When CdZn2Co6Si3 (space group Cmmm) is calculated with DFT-HSE06 (remark: doubtful: a missing or small moment may come from starting with too little spin, or none), the density of electronic states g(E) within roughly 0.4 eV on either side of the Fermi level is 0.329 states/eV per atom.
We ran DFT-r2SCAN on Sn3Pd2Au6Sb (space group Pmm2) and found that its density of electronic states g(E) within roughly 0.4 eV on either side of the Fermi level is 0.434 states/eV per atom.
When WTa4Te10 (space group R3m) is calculated with rev-vdW-DF2, the density of electronic states g(E) within roughly 0.4 eV on either side of the Fermi level is 0.588 states/eV per atom.
We ran DFT-PBEsol on Nb3Ru5Co4 (space group Pmmm) and found that its density of electronic states g(E) within roughly 0.4 eV on either side of the Fermi level is 1.062 states/eV per atom, its VRH shear modulus G is 135.7 GPa, its modulus of elasticity (Hill average) is 350.3 GPa, its Poisson's ratio (Hill) is 0.291, its polycrystalline longitudinal sound velocity is 6.539 km s⁻¹ and its polycrystalline transverse sound velocity is 3.552 km s⁻¹.